DFT results

Task: estimate the DFT-r2SCAN result for Ti3Ta2Ru4Co (P4mm).
Answer: E$_{f}$ -0.53 eV/atom

Q: What does DFT-r2SCAN give for PdAu3Al (C2/m)?
A: The lattice constant a is 12.04 Å, the length of lattice vector b is 2.939 Å and the c is 9.366 Å.

Q: What does DFT-PBEsol give for tetragonal AgCuHgGeTe$_{4}$ (#82)?
A: The computed energy gap between occupied and unoccupied states is 0.000 eV.

Task: estimate the DFT-HSE06 result for triclinic Ca$_{14}$Mg$_{4}$SN$_{11}$ (#1).
Answer: lattice constant a 7.139 Å, length of lattice vector b 8.514 Å and c 9.383 Å

Task: estimate the HSE12s result for rhombohedral CrSn$_{4}$Se$_{8}$ (#166).
Answer: highest spin moment of any atom 3.267 Bohr magnetons

Task: estimate the optB88-vdW result for Y substituting for Pt in Pt2Al3 (P-3m1) (1 in 12).
Answer: D(E) averaged from about 0.4 eV below to about 0.4 eV above E$_{F}$ 0.218 states/eV per atom

Q: What does DFT-r2SCAN give for the rhombohedral CoPt$_{2}$Ni (11-20) surface (#166) (4.0 Å thick layer)?
A: The work function is 4.64 eV.

Q: What does DFT-HSE06 give for the tetragonal CaRhPtGa$_{2}$ (100) surface (#129) (6.4 Å thick layer)?
A: The computed band gap is 0.00 eV.

Task: estimate the DFT-HSE06 result for RhNiP (P-62m).
Answer: computed band gap 0.00 eV

Task: estimate the DFT-r2SCAN result for the tetragonal HfTi$_{4}$C$_{2}$N$_{3}$ (110) surface (#107) (6.5 Å thick layer).
Answer: work function 3.03 eV

Q: What does HISS give for the tetragonal Zn$_{2}$SnSiAs$_{4}$ (100) surface (#121) (5.7 Å thick layer)?
A: The VBM depth below vacuum is 5.89 eV.

Q: What does HSE12s+SOC give for rhombohedral Sr$_{4}$MgIn$_{3}$ (#166)?
A: The computed band gap is 0.00 eV.

Q: What does DFT-r2SCAN give for tetragonal Sr$_{2}$Pd (#140)?
A: The E$_{f}$ is -0.40 eV/atom.

Task: estimate the DFT-PBEsol result for rhombohedral K$_{3}$Ag$_{3}$As$_{2}$ (#166).
Answer: G$_{Hill}$ 12.12 GPa, polycrystalline Young's modulus (Hill) 31.59 GPa, c$_{11}$ 46.62 GPa, c$_{12}$ 13.67 GPa, c$_{13}$ 17.63 GPa and c$_{33}$ 50.53 GPa

Q: What does r2SCAN+SOC give for the hexagonal YAlSi (10-10) surface (#189) (6.0 Å thick layer)?
A: The E$_{surf}$ is 1.16 J m-2.

Task: estimate the WC result for the (001) surface of V3Ru (Cmcm) (8.4 Å film) (remark: doubtful: it includes the strain energy of another functional's geometry).
Answer: E$_{surf}$ 3.20 J m-2

Q: What does HSEsol give for tetragonal Sr$_{2}$ZnGa$_{3}$Al$_{4}$ (#115)?
A: The D(E) averaged from about 0.4 eV below to about 0.4 eV above E$_{F}$ is 0.201 states/eV per atom.

Q: What does HISS give for a (10-10) film of Hf$_{6}$CuTe$_{2}$ (roughly 13 angstroms thick, using the ordered phase's crystallographic axes, outermost hafnium atoms replaced by tin)?
A: The computed band gap is 0.00 eV.

Task: estimate the HISS result for the (010) surface of TlCdBr3 (Pnma) (6.1 Å film).
Answer: computed band gap 4.76 eV

Q: What does mBEEF give for the tetragonal TaRh$_{2}$Al (100) surface (#139) (10.1 Å thick layer)?
A: The E$_{surf}$ is 2.46 J m-2.

Task: estimate the DFT-PBEsol result for Al substituting for Ir (site 2 of 2) in Pu2Ir (P31m) (1 in 9).
Answer: D(E) averaged from about 0.4 eV below to about 0.4 eV above E$_{F}$ 3.282 states/eV per atom, spin polarisation of the electronic states near the Fermi level 78.46 %, cell spin magnetic moment 100.3 Bohr magnetons and highest spin moment of any atom 5.105 Bohr magnetons

Q: What does DFT-r2SCAN give for a neutral vacancy on the Ti sublattice (V$_{\mathrm{Ti}}$) (4-fold site) in tetragonal BaTi$_{4}$O$_{6}$ (#123) (simulation box of 33 atoms)?
A: The D(E) averaged from about 0.4 eV below to about 0.4 eV above E$_{F}$ is 0.359 states/eV per atom.

Task: estimate the r2SCAN+rVV10 result for the rhombohedral IrRhNi$_{2}$Al$_{4}$ (11-20) surface (#166) (10.4 Å thick layer).
Answer: D(E) averaged from about 0.2 eV below to about 0.2 eV above E$_{F}$ 0.386 states/eV per atom

Task: estimate the DFT-r2SCAN result for Zn on the Co site (Zn$_{\mathrm{Co}}$) in hexagonal AuCoO$_{2}$ (#194) (site fraction 1/8).
Answer: lattice constant a 2.908 Å, c 12.10 Å, average bond length at the dopant site (6 nearest neighbors) 2.022 Å and volume change per atom 1.106 %